We ran LDA on a neutral As interstitial in Ga8AsSb7 in Amm2 (32-atom cell) (remark: doubtful) and found that its net spin moment of the cell is 0.331 μB and its largest spin moment on one atom is 0.084 μB.
We ran PBEsol on zirconium at the niobium position in monoclinic YNbO4 in P2/c (substituted fraction x = 1/4) and found that its net spin moment of the cell is 0.945 μB and its largest spin moment on one atom is 0.182 μB.
We ran MGGAC on manganese at the calcium position in monoclinic CaAl2O4 in P21/m (substituted fraction x = 1/4) and found that its net spin moment of the cell is 4.99 μB and its largest spin moment on one atom is 4.613 μB.
When silicon at the oxygen position in tetragonal CdIn2O4 in I41/amd (substituted fraction x = 1/16) is calculated with TASK, the net spin moment of the cell is 2 μB and the largest spin moment on one atom is 0.501 μB.
When Al substituting for Mg (site 1 of 3) in CaMg5As4 in P-3m1 (1 in 35) is calculated with r²SCAN+D4, the net spin moment of the cell is 1 μB and the largest spin moment on one atom is 0.354 μB.
When Al substituting for Pb in Na2CdPbO4 in P2/m (1 in 4) is calculated with r²SCAN+rVV10, the net spin moment of the cell is 1 μB and the largest spin moment on one atom is 0.226 μB.
When a neutral chlorine interstitial in rhombohedral Na3InCl6 in R3 (calculated in a cell of 30 atoms) is calculated with PBEsol, the net spin moment of the cell is 1 μB and the largest spin moment on one atom is 0.239 μB.
When Nb substituting for W in a sheet of Ag2WSe4 (1 in 4) is calculated with N12-SX (remark: doubtful), the net spin moment of the cell is 1 μB.
When silicon at the phosphorus position in chalcopyrite-type ZnGeP2 (substituted fraction x = 1/16) is calculated with SOGGA (remark: doubtful), the net spin moment of the cell is 0.210 μB and the largest spin moment on one atom is 0.033 μB.
When a neutral Cs vacancy (site 1 of 2) in Cs2SeS2 in Cmc21 (40-atom cell) is calculated with HSE06, the net spin moment of the cell is 1 μB and the largest spin moment on one atom is 0.147 μB.
We ran rVV10 on ruthenium at the lead position in α-PbO (substituted fraction x = 1/16) (remark: doubtful: the cell isn't fully relaxed) and found that its net spin moment of the cell is 2.148 μB and its largest spin moment on one atom is 1.425 μB.
We ran HSE06 on iron at the platinum position (site 2 of 4) in trigonal PtSeTe in P3m1 (doped with 25% iron) and found that its net spin moment of the cell is 4.63 μB and its largest spin moment on one atom is 3.832 μB.
We ran PBEsol on neutral antisite strontium on the bismuth sublattice in trigonal SrBi2O6 in P-31m (calculated in a cell of 27 atoms) and found that its net spin moment of the cell is 3.001 μB and its largest spin moment on one atom is 0.334 μB.
We ran r2SCAN on the neutral antimony vacancy (site 2 of 3) in orthorhombic Ga3AsSb2 in Pmm2 (calculated in a cell of 24 atoms) (remark: doubtful) and found that its net spin moment of the cell is 0.445 μB and its largest spin moment on one atom is 0.056 μB.
We ran optB86b-vdW on nitrogen at the oxygen position (site 1 of 3) in orthorhombic SrAl2O4 in Ama2 (doped with 12.5% nitrogen) and found that its net spin moment of the cell is 1 μB and its largest spin moment on one atom is 0.500 μB.
We ran r²SCAN+rVV10 on iodine at the sulfur position (site 3 of 3) in trigonal Hf2PtS6 in P-3m1 (substituted fraction x = 1/24) (remark: doubtful) and found that its net spin moment of the cell is 0.128 μB and its largest spin moment on one atom is 0.023 μB.
When a neutral Al interstitial in LaAlTa2O8 in Cm (24-atom cell) is calculated with EV93, the net spin moment of the cell is 1.002 μB and the largest spin moment on one atom is 0.351 μB.
When cobalt at the aluminum position (site 2 of 2) in D022 NbAl3 (substituted fraction x = 1/27) is calculated with PBEsol (remark: doubtful), the net spin moment of the cell is 1.176 μB.
When neutral antisite nickel on the sulfur sublattice in orthorhombic NiSO4 in Cmcm (calculated in a cell of 36 atoms) is calculated with N12 (remark: not the ground state), the net spin moment of the cell is 10 μB and the largest spin moment on one atom is 1.449 μB.
We ran r2SCAN on nitrogen at the oxygen position (site 1 of 3) in monoclinic Sr2CoReO6 in P21/c (substituted fraction x = 1/24) (remark: not the ground state) and found that its net spin moment of the cell is 9 μB and its largest spin moment on one atom is 2.595 μB.
We ran vdW-DF2 on rhodium at the copper position in tetragonal BaCu2O2 in I41/amd (substituted fraction x = 1/12) and found that its net spin moment of the cell is 2 μB and its largest spin moment on one atom is 1.248 μB.
When Ag substituting for Cu in HCuOF in P21/c (1 in 8) is calculated with PBEsol, the net spin moment of the cell is 0.000 μB and the largest spin moment on one atom is 0.593 μB.
We ran r²SCAN+rVV10 on neutral antisite calcium on the iodine sublattice (site 1 of 2) in rhombohedral Ca2HgI4 in R-3m (calculated in a cell of 28 atoms) (remark: doubtful) and found that its net spin moment of the cell is 0.333 μB and its largest spin moment on one atom is 0.058 μB.
We ran vdW-DF-C09 on bismuth at the copper position (4-fold site) in alpha-Cu3V2O8 (substituted fraction x = 1/6) and found that its net spin moment of the cell is 2 μB and its largest spin moment on one atom is 0.439 μB.